Simulation summary

Crystal  Symmetry  Method  DOS near E_F (about ±0.4 eV) [states/eV per atom]
orthorhombic ScNiGa  Imma  HSE06 hybrid DFT  0.446